First-principles data

Q: What does PET-OMat-S+D3(BJ) (machine-learned potential) give for Si₂GeN₄ (P2₁/m)?
A: The alloy formation enthalpy from the P63/m parent compounds Si₃N₄ and Ge₃N₄ is 8.097 meV per atom.